Computed values

Crystal, System, Theory, Remark, Defect level (0/-1) above EV of silicon [eV], Defect level (-1/-2) above EV of silicon [eV]
Si vacancy near the interface in a HfO2/SiO2/Si(001) stack, "depth 3.0 Å in the Si, upper (001) face against SiO2, interface 1", TASK, one site in one model; a nearby site is lower; a lower state of another sort isn't counted; the same calculation in HSE06 missed its lab check, 0.55, 0.68